formula  symmetry  case  method  remark  result
NbCrO5  P2_1, No. 4  -  r²SCAN+U+rVV10  -  formation energy from the elements -2.26 eV atom⁻¹
VMnO4  Cm, No. 8  -  r²SCAN+U  -  energy of the lowest non-altermagnetic order relative to the lowest altermagnetic order -48.8 meV per magnetic atom
FeCo2Ga2Ge  Cmmm  -  revTPSS  the magnetic order is undecided  magnetic moment per atom 0.49 μB/atom
In6RhFe  Pmn2_1, No. 31  -  DFT-r2SCAN  -  mean atomic volume 21.9 A^3/atom
CoWO3(SeO4)  Cmc21  -  r²SCAN+U+rVV10  -  calculated density 5.65 g/cm3; E_compound − E_competing phases 36 meV atom⁻¹
MoTaRhO7  P2_1, No. 4  -  r²SCAN+rVV10  -  formation energy from the elements -2.15 eV atom⁻¹
Sc(IO3)(SeO4)  P3  -  diffusion Monte Carlo on cohesion (with LDA's fixed nodes)  -  E_coh (DMC) 4.00 eV atom⁻¹
yttrium zirconate  P-1, No. 2  (210) face  DFT-r2SCAN  -  surface energy 1.12 J/m²
AgCaSi  Imm2, No. 44  -  DFT-r2SCAN  -  formation energy from the elements -0.44 eV atom⁻¹
Al2CoMn5Ta4  Amm2, No. 38  -  DFT-r2SCAN  -  formation energy from the elements -0.24 eV atom⁻¹
ZrSc3N  P4/nmm, No. 129  -  DFT-r2SCAN  the magnetic order is undecided  magnetic moment per atom 0.08 μB/atom
Gd3O4  Pmn21  -  DFT-r2SCAN  -  calculated density 7.58 g/cm3; E_compound − E_competing phases 89 meV atom⁻¹; cohesive energy (E_coh) 6.80 eV atom⁻¹